Computed values

crystal & symmetry & system & theory & acceptor CTL w.r.t. VBM [eV] & depth ΔE of the deepest defect level from the closer of Ec and Ev [eV] & classical carrier capture barrier ΔEb [eV] \\
\hline
BaCu2GeS4 & P3121 & P on S's site & r2SCAN, against HSE06's band edges & 1.07 & 1.07 & 1.44 \\